Calculated properties

| Crystal | Functional | Remark | Length of the breaking Cu-I bond in the transition state [Å] | Al-I separation at the saddle point for the nascent bond [Å] | TS imaginary mode frequency with a frozen slab (absolute value) [1/cm] | Q_ads^TS (Bader, net) [e] | Zero-point energy correction to the forward activation energy [eV] |
|---|---|---|---|---|---|---|---|
| elementary step AlH₂(ads) + CuI(ads) → AlH₂I(ads) + Cu(ads) on η2-CuAl(001) (Al/Cu termination, axes b < c < a) | rev-vdW-DF2 | the saddle is only one stage's, and another may be higher; DFT didn't follow the whole path | 3.49 | 2.59 | 27 | -1.25 | 0.01 |